DFT results

orthorhombic Ca$_{3}$Hf$_{2}$O$_{7}$ (Cmc2$_{1}$), partner: Ag(001), face: (1 0 0) by r2SCAN+rVV10 => W$_{ad}$ on Ag(001) (r²SCAN+rVV10) 0.82 J/m2, r2SCAN+rVV10 wetting ratio with Ag(001) 0.32, excess energy per unit area of the interface with silver (001) at the r²SCAN+rVV10 level 1.59 J/m2
tetragonal Ba$_{3}$O$_{2}$Te (I4/mmm), partner: Ag(001) by r2SCAN+rVV10 => W$_{ad}$ on Ag(001) (r²SCAN+rVV10) 0.91 J/m2, r2SCAN+rVV10 wetting ratio with Ag(001) 0.36